Computed values

Task: estimate the RPBE ΔSCF on r2SCAN+rVV10 geometries result for a surface Cu atom (bonded to 9 Cu, and to Si of the adsorbate; level with the adsorbate-free surface's top heavy atom; Cu-Cu 2.49 to 2.60 Å, Cu-adsorbate Si 2.27 Å) beside reacted SiH3Cl (split into ClH2Si (on Cu) and H (on Cu)) on Cu(111) (clean surface) (adsorbate coverage of 1.14 per nm²) (remark: its lab check passed, but had no case like this; other products may be lower).
Answer: Fermi-referenced Cu 2p3/2 XPS binding energy calibrated to a single measured peak 933.12 eV and XPS chemical shift of Cu 2p3/2 from the substrate component 0.31 eV